First-principles data

GGA-PBEsol run on ScInAlN₃ in Cm, -3.6% (001) biaxial strain, out-of-plane dimension fixed finished: conduction-band effective mass = 0.47 m0